DFT results

formula; case; functional; remark; result
the gas-phase reaction cyclo[C(CH2CH3)CH2CH2CH2CH] → cyclo[C(CH2CH3)CHCH2CHCH] + H2; -; ωB97M-V//PBE0-D3(BJ); not checked against measurements; molar reaction enthalpy at 298 K 106.0 kJ mol⁻¹
one Hf atom on free-standing pristine monolayer 1T-TiS2; where it lands; r²SCAN+rVV10; -; "electrons lost by Hf according to Bader charge analysis 1.78 e; minimum Hf–S distance 2.31 Å; minimum Hf–Ti distance 3.33 Å"
conversion of hexafluoroacetylacetonate and HCOOH to hexafluoroacetylacetone (enol) and HCOO on rhodium (111) (all species adsorbed); Hhfac: hexafluoroacetylacetone (enol), hfac: hexafluoroacetylacetonate; optB88-vdW//rev-vdW-DF2; not checked against measurements; reaction energy relative to isolated adsorbed species, without coadsorbate interactions -0.56 eV
the reaction Ru(dmbd)(CO)3* → Ru(CH3C(CH)C(CH2)CH3)(CO)3* + H* on Ru(0001) precovered with 5.0 O per nm²; 1.59 nm² cell, dmbd: 2,3-dimethylbutadiene; rev-vdW-DF2; "this method missed its lab check on clean surfaces' barriers; it binds differently on the clean surface"; TS energy shift, covered minus clean surface, gas-referenced 1.45 eV